DFT results

crystal, space group, system, theory, result
MoNbCN, "P2_1/m, monoclinic", in the TiNbCN lattice, optB88-vdW, "near-Fermi-level density of states (DOS, window half-width ≈ 0.2 eV) 0.431 states/eV per atom"
Hf2AuB2, Cmmm, -, HISS, "near-Fermi-level density of states (DOS, window half-width ≈ 0.2 eV) 0.310 states/eV per atom"
SnPtTe4, "P2/m, monoclinic", -, LAK, "near-Fermi-level density of states (DOS, window half-width ≈ 0.2 eV) 0.403 states/eV per atom"
TaSi3CGe3, "R3m, rhombohedral", -, r2SCAN+SOC, "near-Fermi-level density of states (DOS, window half-width ≈ 0.2 eV) 0.366 states/eV per atom"
Ba2Cd3AuGe4, "C222, orthorhombic", -, vdW-DF3-opt1, "near-Fermi-level density of states (DOS, window half-width ≈ 0.2 eV) 0.221 states/eV per atom"
Rh5Cd, P4/mmm, -, PBEsol, "near-Fermi-level density of states (DOS, window half-width ≈ 0.2 eV) 1.281 states/eV per atom; Voigt–Reuss–Hill shear modulus 116.9 GPa; isotropic Young's modulus in the Voigt–Reuss–Hill (VRH) scheme 301.1 GPa; elastic tensor component C11 430.9 GPa; elastic tensor component C12 115.6 GPa; elastic tensor component C13 173.2 GPa"
V5Mo3, "Pmm2, orthorhombic", in the Ti5Mo3 lattice, r2SCAN+SOC, "near-Fermi-level density of states (DOS, window half-width ≈ 0.2 eV) 1.342 states/eV per atom"
HfAg5, "P4/mmm, tetragonal", biaxially strained by +2% in the (001) plane, mBEEF, "near-Fermi-level density of states (DOS, window half-width ≈ 0.2 eV) 0.557 states/eV per atom; avg. in-plane stress (+ = tension) 1.343 GPa"